Calculated properties

According to revPBE, Cs$_{2}$GeCl$_{6}$(111) surface [Fm-3m] (slab thickness = 11.8 Å) has an electron affinity of 4.18 eV.
At the PBEsol level, a sheet of BiSbTe$_{3}$ shows an electron affinity of 4.36 eV.
According to PBE, the (001) surface of TiO2 [Pnma] (9.1 Å film) has an electron affinity of 4.09 eV. Experimentally, TiO2 (rutile, P42/mnm) has an electron affinity of 3.9 eV (approximate).
At the PBEsol level, In$_{5}$N$_{2}$P$_{3}$(11-20) surface [R3m] (slab thickness = 3.9 Å) shows an electron affinity of 3.90 eV.
According to HSE06, the (11-20) surface of ZrSiC2 [R3m] (4.9 Å film) has an electron affinity of 3.39 eV.
According to PBE+D3, a sheet of 1T-SnSSe (3-layer) (remark: doubtful) has an electron affinity of 5.80 eV.
According to PBEsol, a sheet of PtPdSe2Te2 (remark: doubtful) has an electron affinity of 3.84 eV.
According to revTPSS, alpha-quartz SiO$_{2}$(0001) surface [P3$_{1}$21] (slab thickness = 9.1 Å) has an electron affinity of 4.45 eV. In experiments on SiO2 (amorphous), the electron affinity is 0.9 eV (300 K, approximate).
At the HSE06@PBE level, rock salt NaCl(110) surface [Fm-3m] (slab thickness = 6.0 Å) shows an electron affinity of 1.83 eV. In experiments on NaCl (Fm-3m), the electron affinity is 0.5 eV.
At the HSE06@PBE level, a (100)-oriented surface of Bi$_{2}$Se$_{3}$ (bismuth selenide) [Pnma] (slab thickness = 11.7 Å) shows an electron affinity of 4.09 eV.
At the PW91 level, a (010)-oriented surface of SnSi$_{5}$ (tin silicide) [Imm2] (11.9 Å slab, dangling bonds saturated with H) shows an electron affinity of 3.75 eV.
At the PBEsol level, K$_{2}$MgH$_{2}$F$_{2}$(001) surface [I4/mmm] (slab thickness = 13.3 Å) shows an electron affinity of 0.69 eV.
At the PBE+D3(BJ) level, a sheet of Bi$_{2}$Te$_{3}$ (bismuth telluride) [R-3m] (2-layer) shows an electron affinity of 4.40 eV. Experiment gives Bi2Te3 (R-3m) an electron affinity of 5.2 eV.
At the PBEsol level, a sheet of H$_{4}$MgMnO$_{4}$ (remark: not the ground state) shows an electron affinity of 1.41 eV.
At the PBE level, the (100) surface of SnSiO4 [Pmn21] (4.5 Å film) (remark: doubtful: the cell's symmetry or starting geometry may have kept it from a lower structure) shows an electron affinity of 6.87 eV.
At the PBEsol level, cubic ZnTe(110) surface (slab thickness = 4.4 Å) shows an electron affinity of 3.17 eV. In experiments on ZnTe (zincblende, F-43m), the electron affinity is 3.53 eV.
At the HSE06@PBE level, the (0001) surface of corundum-type In2O3 [R-3c] (4.9 Å film) shows an electron affinity of 4.06 eV. In experiments on In2O3 (Ia-3), the electron affinity is 4.5 eV.
At the TPSS level, Al$_{4}$AsSb$_{3}$(010) surface [Cm] (slab thickness = 4.3 Å) shows an electron affinity of 3.69 eV.
According to PBE+D3(BJ), a sheet of WMoSe$_{4}$ (tungsten molybdenum selenide) [Pmmn] (5-layer) has an electron affinity of 3.98 eV.
According to PBE0@PBE, the (100) surface of GaAlN2 [P-4m2] (7.9 Å film) has an electron affinity of 3.02 eV.
According to vdW-DF-cx, a sheet of Sn$_{2}$GeSe$_{6}$ [C2/m] (2-layer) has an electron affinity of 5.63 eV.
According to r²SCAN, Pb$_{3}$STe$_{2}$(100) surface [I4/mmm] (slab thickness = 8.9 Å) has an electron affinity of 3.92 eV.
At the MS2 level, a sheet of BaPbSn$_{2}$F$_{8}$ (barium lead tin fluoride) shows an electron affinity of 1.82 eV.
At the optB88-vdW level, the (0001) surface of SnO2 [P3221] (8.5 Å film) shows an electron affinity of 5.75 eV. When SnO2 (P42/mnm) is measured, the electron affinity is 4.8 eV.